DFT (LDA) predicts that anatase TiO2 with 1 Sc for Ti and 1 V for Ti in 16 formula units (lowest arrangement found, stress-free, space group P1, the ideal anatase cell's axes a ≤ b, single domain at 0 K and fixed strain) (remark: the same calculation in r2SCAN+rVV10 missed its lab check; the cell is polar, so this may be a frozen ferroelectric's response) has a mean static dielectric constant ε$_0$ of 43.7, a total (electronic + ionic) dielectric constant along a of 54.4, a zero-frequency dielectric constant for E ∥ b of 48.0 and a static ε$_r$ along c of 28.6.

r2SCAN-D4/SMD//B3LYP-D4 with no outer waters and a literature proton hydration energy predicts that the aqueous equilibrium [TiO(C2H4O2)(H2O)4]²⁺ ⇌ [TiO(C2H3O2)(H2O)4]⁺ + H⁺ (ligand, in any protonation state: acetate) (remark: the same calculation in ωB97M-V/SMD missed its lab check; the method's mean absolute error on like measurements is 4.0 log units) has an ionisation constant pKa at 25 °C of -7.8.

r2SCAN+rVV10 predicts that hydroxylated α-Al2O3(0001), with 15.3 bridging OH per nm², after adsorbing 1.5 HCl per nm² (1.37 nm² cell) has an average Bader charge, before surface modification, on surface O atoms that receive 1 added H of -1.50 e, a mean net atomic charge (Bader) after modification, surface O with 1 added H neighbours of -1.42 e, a mean interatomic distance, prior to modification, along the O–Al back bonds that stay intact, for surface O binding 1 added H of 1.871 angstrom and a mean O–Al back-bond length after modification, intact back bonds of surface O bonded to 1 added H of 1.982 angstrom.

DFT (r2SCAN) predicts that the V$_\text{W}$ defect in Al$_5$W (No. 182) has a relaxation volume in a 216-site supercell of 1.7 Å^3 and a shortest vacancy–Al distance of 2.71 angstrom.

r2SCAN+rVV10 on rev-vdW-DF2 geometries predicts that an ordered monolayer of the alcohol C18H38O (R-OH → RO* + ½ H2, R = octadecyl) on clean Ru(0001) (remark: this kind of calculation missed its lab check) has a surface coverage that minimizes the energy per molecule (out of 3.97, 4.54 and 5.29) of 4.54 molecules/nm².

optB88-vdW//rev-vdW-DF2 predicts that the reaction MoCl5* + H* → MoCl4* + HCl* on Mo(110) (remark: this method puts whole depositions too far uphill) has a ΔE of reaction with adsorbates at infinite separation of 1.05 eV.

r2SCAN+rVV10 gives a substrate-free ultrathin HfO$_2$ film (polar orthorhombic Pmn21 parent phase, (010) orientation, 4 cation layers) (clean slab, indexed to a 3.4 × 5.1 × 3.8 Å bulk cell) (remark: not checked against measurements; the k-mesh can miss a band edge) an E$_{vac}$ − E$_{VBM}$ averaged over both surfaces of 8.23 eV, an E$_{vac}$ − E$_{CBM}$ averaged over both faces of 3.45 eV and a calculated energy gap (counting any surface states) of 4.78 eV.

DFT (r2SCAN) gives NiSbS (P213) a lattice parameter a of 5.934 angstrom. Experimentally, it has a = 5.922 Å (cubic, same type as NiAsS).

a collision-limit estimate on r2SCAN-D4//PBE0-D3(BJ) with Lindemann falloff gives the gas-phase reaction Ti(N(CH3)2)3Cp → Ti(N(CH3)2)2Cp + N(CH3)2 (remark: not checked against measurements) a log10(k$_{max}$ / s⁻¹) at 300 °C in 100 Pa N$_2$, with k$_{max}$ an upper bound on the rate constant of -4.4.

transition-state theory on ωB97M(2)//PBE0-D3(BJ) with Lindemann falloff gives the gas-phase reaction AlH2Br → AlBr + H2 (remark: the same calculation in ωB97M-V missed its lab check on main-group rates; the program warned about an electronic state) a log10 of the rate constant in s⁻¹ at 300 °C in 100 Pa of N$_2$ of -18.0.

transition-state theory on optB88-vdW//r2SCAN+rVV10 gives the reaction O-H* + Hf(OiPr)4 → O-Hf(OiPr)3* + iPrOH (Hf(OiPr)4 = tetraisopropoxohafnium) at a full inhibitor layer of bis(dimethylamino)dimethylsilane (bound by SiMe2(NMe2)2 + H* → SiC4H12N* + C2H7N; 2.1 per nm²), less one molecule per cell, on non-crystalline SiO$_2$ with 4.1 surface OH groups per square nanometer (cell footprint 1.45 nm², gas pressure set to 10 Pa) (remark: not checked against measurements; an unconfirmed saddle; one patch of a glass that a learned potential made; the reference layer relaxed to a lower form; the slab has a lower form; with estimated vibrations) a log10 of the reverse rate constant in s⁻¹ at 250 °C of 6.0 and a decadic logarithm of the reaction probability per incident molecule at 250 °C of 0.0.

rev-vdW-DF2 predicts that Cu6 cluster adsorbed on clean alpha-MoO$_3$(010) (most stable configuration found, no reaction with the surface) (remark: the same calculation in r2SCAN+rVV10 missed its lab check; may include a change of the surface itself; an atom lies within the surface) has an energy cost of splitting off one atom as an isolated adatom of 0.51 eV.

CCSD(T)//ωB97X-D3(BJ) gives electron-impact ion-pair formation of Bi⁺ and S⁻ from gas-phase BiS (remark: not checked against measurements; an atom's spin-orbit lowering may be too small) a thermochemical threshold E$_{th}$(0 K) of 8.44 eV.

r2SCAN+rVV10 predicts that wurtzite GaN co-doped with Ca (25% of cation sites) and Ti (25% of cation sites) (0 GPa, Ga$_{24}$Ca$_{12}$Ti$_{12}$N$_{48}$ quasirandom supercell, single configuration) has an average Bader charge per Ga atom of 1.63 e, an average Bader charge per Ca atom of 1.46 e, an average Bader charge per Ti atom of 2.00 e and an average Bader charge per N atom of -1.68 e.

r2SCAN+rVV10 predicts that a slab model of the orthorhombic Pca21 Hf$_{0.5}$Zr$_{0.5}$O$_2$ (101) surface (free-standing, 8 cation layers) (c as the polar axis, Hf layers alternating with Zr layers, 37 Å² surface cell with 3 H$_2$O added to each side and 1 H⁺ removed from the positive side and placed on the negative side) (remark: not checked against measurements) has a mean Bader charge of H2O bound to no cations (at the polarization's negative face) of -0.02 e, a ⟨d(M–H$_2$O)⟩ for H$_2$O bound to 1 cation on the P− face of 2.31 angstrom and an average Bader charge of H$_2$O coordinated to 1 cation on the negatively polarized surface of 0.04 e.

r2SCAN molecular dynamics gives one impact of a neutral 6.8 eV Xe atom on bare Pt(111) (incident at 45° from the normal, on a line that passes 1.61 Å from Pt at the top and 0.84 Å from Pt at the top, slab at 0 K) (remark: not checked against measurements; one trajectory, not a mean) a number of unhealed bond breaks in the slab of 0.00.

B3LYP-D4/C-PCM predicts that the Si-N cleavage reaction in silicon nitride wet etching by aqueous HF$_2$⁻ (model cluster Si(NH$_2$)$_3$-NH$_2$) (1 M etchant, 3 more waters treated explicitly, associative channel) (remark: this method missed its lab check; ωB97M-V's Si-N barriers are far below those from measured etch rates) has a ΔG(lower → upper point) at T = 25 °C using the barrier-determining pair from ωB97M-V of 37.0 kJ/mol.

rev-vdW-DF2 gives the band of the antisymmetric P-H stretch of PH2 bonded to Ge (one mode per cell) at the reacting site after the step PH3(g) → PH2* + H* (at the two atoms of one dimer (bare Ge and bare Ge)) on (2×1) reconstruction of clean Si(001) (cell area 2.4 nm²) (remark: the product may have lower forms) a mean bond length ⟨r⟩ of the stretching bonds of 1.437 angstrom.

r2SCAN+rVV10 predicts that polar orthorhombic (space group No. 29) ZrO$_2$ co-substituted with La (6.25% of cation sites) and Ce (3.12% of cation sites) plus compensating O-site vacancies (1.56% of O sites) (0 GPa, Zr$_{29}$La$_2$CeO$_{63}$ quasirandom supercell, single configuration) (remark: not checked against measurements) has a ⟨ε$_∞$⟩ of 5.07.

r2SCAN+rVV10 gives an S atom (bonded to H and C, and to Ti of the surface) of intact adsorbed EtSH on hydroxylated anatase TiO$_2$(001) surface (4.7 terminal OH/nm²) (coverage 0.78 × 10¹⁴ cm⁻²) (remark: the real surface's full reconstruction is left out) a d_S-H of 1.35 angstrom, a d_S-C of 1.83 angstrom, an interatomic distance of the S-Ti bond (adsorbate to substrate) of 2.73 angstrom and a height above the topmost non-hydrogen atom of the adsorbate-free surface of 1.0 angstrom.

B2GP-PLYP-D3(BJ)//ωB97X-D3(BJ) gives gaseous GeCl2I (name: dichloroiodogermyl radical) (remark: not checked against measurements; probably a little low, as the bonds to iodine come out too short) a vertical electron affinity EA_v of 2.89 eV and an anion VDE of 4.21 eV.

optB88-vdW//r2SCAN+rVV10 predicts that the reaction [CH3O3S]* + Hf(NMe2)4 → NMe2* + [CH3O3S]Hf(NMe2)3* (Hf(NMe2)4 = tetrakis(dimethylamido)hafnium) at a full inhibitor layer of methanesulfonic acid (bound by MeSO3H → CH3SO3* + ½ H2; 6.1 per nm²), less one molecule per cell, on clean W(110) (1.48 nm² supercell) (remark: not checked against measurements; a lower path may exist; an unconfirmed saddle) has an energy of the transition state with respect to the separated reactants of 1.42 eV.

r2SCAN ΔSCF predicts that an O atom (neighbours Zn at 1.87 Å (which has 4 O), Zn at 1.99 Å (5 O), In at 2.02 Å (5 O); 3.66 Å from the defect) at an O vacancy holding one H (charge -1; as H on metal; the missing O was bonded to 1 Ga and 2 Zn; nearest metals Zn at 1.8 Å, Zn at 2.5 Å, Ga at 2.7 Å, Zn at 3.4 Å and Ga at 3.8 Å) in a-InGaZnO$_4$ at a low density of 5.53 g/cm³ (remark: not checked against measurements; a learned potential made the glass; metals trap two of the electrons, and in HSE06 such forms are almost never as stable as charge +1; without the cell's charged background, about 0.2 eV higher per unit of positive charge) has an oxygen 1s core-level binding energy minus its mean value in the film without defects of -1.02 eV.

RPBE on r2SCAN+rVV10 geometries predicts that a shorted capacitor of polar (Pca21) Hf0.5Zr0.5O2 (001) between W(110) electrodes (8 cation planes thick, ordered alloy, bcc W strained to fit the film, single domain, polarization counted from cubic fluorite, with Si in place of all the outermost cations at its top interface, polarized away from the top interface) (remark: the same calculation in HSE06 missed its lab check; an interface reacted) has an electron barrier Φ$_e$ at the interface with negative bound polarization charge of 1.52 eV, a conduction-band offset from the electrode Fermi level (P toward the interface) of 1.81 eV, a depth of the valence-band maximum below the electrode Fermi level (P away from the interface) of 2.71 eV and a p-type Schottky barrier with polarisation pointing towards the interface of 2.42 eV.